{"compound": "Fe4Mn", "space_group": "I4/mmm", "system": "(001) plane strained biaxially by -2%", "method": "CHGNet 0.3.0 (machine-learned potential)", "E(ε) − E(0) [meV per atom]": 0.670, "half-trace of the in-plane stress tensor (compression negative) [GPa]": -1.256}
{"compound": "defect chalcopyrite In2ZnTe4", "system": "(001) plane strained biaxially by -0.5%", "method": "LDA", "volume [Å^3/atom]": 31.6}
{"compound": "ZnCdS2", "space_group": "P-4m2", "method": "PET-OMat-S (machine-learned potential)", "volume [Å^3/atom]": 23.0}
{"compound": "SnZrPb2O6", "space_group": "P4/mmm", "method": "PW91", "remark": "doubtful: it includes the strain energy of another functional's geometry", "E_form [eV atom⁻¹]": -1.94}
{"compound": "BaPbV2Se6", "space_group": "P-6m2", "system": "at 6 GPa", "method": "PBE", "magnetization M [μB/atom]": 0.09}
{"compound": "SnSiO4", "space_group": "P2_1/c", "system": "-1% uniaxial strain parallel to [100]", "method": "PBEsol", "distance from Si to its farthest first-shell neighbor [Å]": 1.880, "mean ε_trans [%]": 0.272}
{"compound": "TiNb2N3", "space_group": "I4/mmm", "method": "SevenNet-0 (machine-learned potential)", "volume [Å^3/atom]": 10.8}
{"compound": "tetragonal LiH2N", "system": "under an applied pressure of 6 GPa", "method": "PBEsol", "lowest q = 0 optical phonon frequency ν_opt (minus sign if imaginary) [cm-1]": 136.3, "average high-frequency dielectric constant": 3.019, "direction-averaged n(0)": 1.738}
{"compound": "Fe3Co", "space_group": "P4/mmm", "method": "PBE", "E_form [eV atom⁻¹]": -0.06}
{"compound": "Co4Hf4Sc7", "space_group": "Fm-3m", "method": "PBE", "maximum local spin moment [μB]": 1.090}
{"compound": "AlInN2", "space_group": "P3m1", "system": "+2% uniaxial strain parallel to [0001]", "method": "PET-MAD-S 1.6 (machine-learned potential)", "volume [Å^3/atom]": 13.0}
{"compound": "Co2BeSi", "space_group": "Fm-3m", "method": "PBEsol", "volume [Å^3/atom]": 9.3}
{"compound": "AgInP2O6", "space_group": "C2", "method": "PBE0@PBE", "computed direct band gap [eV]": 4.062}
{"compound": "SnTiSi2O8", "space_group": "Immm", "method": "MACE-MPA-0 (machine-learned potential)", "remark": "without LO-TO splitting", "highest Γ-point phonon frequency [cm-1]": 843}
{"compound": "Cu3Au-type Pt3Mn", "method": "PBE", "magnetization M [μB/atom]": 1.05, "observed": "saturation moment per atom = 1.01 μB (Cu3Au type, 0 K, ordered state)"}
{"compound": "Hf2SrSnO6", "space_group": "Amm2", "method": "HSE06@PBE", "computed direct band gap [eV]": 4.520}